Calculated properties

Q: What does dielectric-dependent range-separated hybrid r2SCAN give for Ga on Te's site in free-standing monolayer GaTe (remark: the defect holds the carrier little better than the perfect sheet does; such values missed their lab check)?
A: The charge-state transition level (2+/+) referenced to the VBM is -0.26 eV, the charge-state transition level (2+/+) under the CBM is 3.09 eV and the ε(+2/+1) vs. vacuum is -6.35 eV.

Q: What does DD-r2SCAN give for a beryllium vacancy in alpha-BeO (ground-state configuration in each charge state) (remark: not checked against measurements)?
A: The charge-state transition level (-/2-) referenced to the VBM is 3.63 eV, the d(ET − EV)/dp, -1/-2 level is 10 meV/GPa and the pressure coefficient of the (-1/-2) transition level relative to the conduction band, as depth below the CBM is 40 meV/GPa.

Task: estimate the r2SCAN+rVV10 with HSE06 band edges result for bismuth incorporated on the sulfur sublattice in 2H-WS2 (remark: spin-orbit coupling matters here, and is left out; this method missed its lab check).
Answer: charge-state transition level (0/-) referenced to the VBM 0.30 eV and charge-state transition level (0/-) under the CBM 1.28 eV

Q: What does r2SCAN with HSE06 band edges give for gallium incorporated on the yttrium sublattice in rhombohedral YOF (space group R-3m) (remark: the host's gap may be too narrow; the carriers probably lie mostly on the host's atoms)?
A: The charge-state transition level (0/2-) referenced to the VBM is 4.98 eV and the charge-state transition level (0/2-) under the CBM is 1.66 eV.

Task: estimate the DD-RSH-CAM result for potassium incorporated on the tungsten sublattice in 2H-WSe2 (remark: not converged with the cell's size).
Answer: charge-state transition level (0/-) referenced to the VBM 0.51 eV and charge-state transition level (0/-) under the CBM 1.00 eV

Task: estimate the DD-r2SCAN result for Pt on Si's site in diamond cubic Si (space group Fd-3m) (in its lowest form at each charge) (remark: the spin is unsure).
Answer: charge-state transition level (+/0) referenced to the VBM 0.37 eV, d(ET − EV)/dp, +1/0 level -4 meV/GPa and pressure coefficient of the (+1/0) transition level relative to the conduction band, as depth below the CBM -13 meV/GPa
Measurements on Si (Fd-3m) find a defect level above the valence band of 0.31 eV (for Pt, donor, 0/+, substitutional).

Task: estimate the DD-r2SCAN result for chromium incorporated on the silicon sublattice in 4H-SiC (space group P63mc) (ground-state configuration in each charge state) (remark: not checked against measurements).
Answer: charge-state transition level (0/-) referenced to the VBM 2.57 eV, d(ET − EV)/dp, 0/-1 level 14 meV/GPa and pressure coefficient of the (0/-1) transition level relative to the conduction band, as depth below the CBM -11 meV/GPa
In the lab, SiC (4H, P63mc) shows a defect level below the conduction band of 0.74 eV (for Cr, acceptor).

Q: What does dielectric-dependent range-separated hybrid r2SCAN give for a vacancy of O in free-standing monolayer BiOCl (remark: such values missed their lab check)?
A: The charge-state transition level (2+/0) referenced to the VBM is 3.02 eV, the charge-state transition level (2+/0) under the CBM is 1.92 eV, the ε(+2/0) vs. vacuum is -5.79 eV, the charge-state transition level (0/2-) referenced to the VBM is 4.18 eV, the charge-state transition level (0/2-) under the CBM is 0.75 eV and the ε(0/-2) vs. vacuum is -4.63 eV.